Computed values

PBE0-D3(BJ)/SMD//B3LYP-D4 run on the aqueous cleavage of the Sn-O bond of Sn(OH)3-OSn(OH)3 (a cluster model of SnO2) by OH⁻, 4 further explicit waters, etchant at 1 mol/L, hydrolysis (remark: this method missed its lab check; includes the metal's uptake of water; the metal may hold too few waters; forms with a further bridge, which can be much lower, were left out) finished: Gibbs free energy of the reactant complex relative to the separated reactants at 25 °C = -133.6 kJ mol⁻¹, Gibbs energy of activation Δ‡G from separated reactants (tin–oxygen bond cleavage, T = 25 °C) = -92.1 kJ mol⁻¹, ΔG of the product complex vs. separated reactants (25 °C) = -113.9 kJ mol⁻¹
ωB97M-V/C-PCM//B3LYP-D4 run on aqueous-phase hydrolysis of the Si-O linkage by H3O⁺ in the Si(OSiH3)(OH)2-OSiH3 cluster representing SiO2, etchant at 1 mol/L, no additional explicit waters, associative path (remark: this method missed its lab check; with so few waters the separated reactants lie too high, so the etchant seems too reactive) finished: Gibbs free energy of the reactant complex relative to the separated reactants at 25 °C = -9.2 kJ mol⁻¹, ΔG_TS1 relative to the sum of the isolated reactants (Si–O bond making, T = 25 °C) = 48.7 kJ mol⁻¹, ΔG(INT) vs. separated reactants (adduct, 25 °C) = 33.2 kJ mol⁻¹, free energy of the second transition state (Si–O bond breaking) relative to the isolated reactants at 25 °C = 46.3 kJ mol⁻¹, ΔG of the product complex vs. separated reactants (25 °C) = 19.9 kJ mol⁻¹
ωB97M-V/SMD//B3LYP-D4 run on aqueous-phase hydrolysis of the Sc-N linkage by H3O⁺ in the Sc(OH)F(H2O)-NHSc(OH)2(H2O) cluster representing ScN, explicit solvation by 3 extra waters, 1 molar etchant, hydrolytic mechanism (remark: this method missed its lab check; includes the metal's uptake of water; the metal may hold too few waters; forms with a further bridge, which can be much lower, were left out) finished: Gibbs free energy of the reactant complex relative to the separated reactants at 25 °C = -133.2 kJ mol⁻¹, free-energy level of the transition state relative to the separated reactants, Sc-N bond scission with H transfer, 25 °C = -75.5 kJ mol⁻¹, ΔG of the product complex vs. separated reactants (25 °C) = -183.5 kJ mol⁻¹
PBE0-D3(BJ)/SMD//B3LYP-D4 run on aqueous Ge(SiH3)(OH)2-SiH3 + HF2⁻ reaction (Ge–Si cleavage, SiGe cluster model), 6 extra explicit H2O, [etchant] = 1 M, associative pathway (remark: this method missed its lab check) finished: Gibbs free energy of the reactant complex relative to the separated reactants at 25 °C = 10.1 kJ mol⁻¹, ΔG(INT1, adduct) at 25 °C relative to separated reactants = 41.2 kJ mol⁻¹, free energy of the second transition state (Ge–Si bond breaking) relative to the isolated reactants at 25 °C = 131.0 kJ mol⁻¹, ΔG(IM2) relative to isolated reactants (bond cleaved, new group on central atom, T = 25 °C) = 124.5 kJ mol⁻¹, TS3 Gibbs energy vs. free reactants (2 H transfers, 25 °C) = 127.7 kJ mol⁻¹, ΔG of the product complex vs. separated reactants (25 °C) = 8.3 kJ mol⁻¹